First-principles data

formula & symmetry & method & refractive index n at 40° from [100] (λ = 589 nm) & real part of the refractive index at 589 nm with the electric field 47° off the b axis & refractive index n at 50° from [100] (λ = 589 nm) \\
\hline
V₂OF₅ & #1 & r²SCAN+U shifted to the HSE06 gap & 1.69 & 1.93 & 2.16 \\